Calculated properties

ScInAl₂N₄ (space group P2/m, no. 10), neutral Sc_{Al} (site 1 of 2), 32-atom cell, from the pure elements; MS2 (remark: doubtful: it includes the strain energy of another functional's geometry); defect formation energy: -1.02 eV
collapsed tetragonal CaFe₂As₂ (space group I4/mmm, no. 139), neutral V_{Ca}, 25-atom cell, from the pure elements; GGA-PBE (remark: doubtful: it includes the strain energy of another functional's geometry); defect formation energy: 2.56 eV
TiNbO4 (space group Cmmm), neutral Ti vacancy, 24-atom cell, from the pure elements; DFT-LDA; defect formation energy: 5.04 eV
Li₄AlTaO₆ (space group Amm2, no. 38), neutral Al_{Li} (5-fold site), 36-atom cell, from the pure elements; GGA-PBE (remark: doubtful: it includes the strain energy of another functional's geometry); defect formation energy: 1.82 eV
TaNbVN3 (space group Amm2), neutral V-on-Ta antisite, 30-atom cell, from the pure elements; r²SCAN (remark: doubtful: it includes the strain energy of another functional's geometry); defect formation energy: 0.18 eV
Hf₃ZrO₈ (space group P1, no. 1), neutral Hᵢ, 36-atom cell, from the pure elements; GGA-PBEsol; defect formation energy: 2.14 eV
ZrTiSi2 (space group Pmc21), neutral Ti-on-Zr antisite, 32-atom cell, from the pure elements; GGA-PBE (remark: doubtful: it includes the strain energy of another functional's geometry); defect formation energy: 0.19 eV
Cu₆PtGa (space group P4/mmm, no. 123), neutral V_{Cu} (next to 8 Cu and 4 Ga), 32-atom cell, from the pure elements; MACE-MPA-0 (machine-learned potential); defect formation energy: 0.62 eV
WTaS₄ (space group P3̄m1, no. 164), neutral V_{Ta}, 48-atom cell, from the pure elements; optB88-vdW (remark: doubtful: it includes the strain energy of another functional's geometry); defect formation energy: 5.14 eV
WMoTe₄ (space group P6̄m2, no. 187), neutral Teᵢ, 24-atom cell, from the pure elements; PBE+D3(BJ); defect formation energy: 4.76 eV
Zn₂SSe (space group R3m, no. 160), neutral V_{Zn} (next to 3 S and 1 Se), 28-atom cell, from the pure elements; SevenNet-l3i5 (machine-learned potential); defect formation energy: 3.30 eV
InGa₂AlP₄ (space group Amm2, no. 38), neutral P_{In}, 32-atom cell, from the pure elements; MS2 (remark: doubtful: it includes the strain energy of another functional's geometry); defect formation energy: 2.63 eV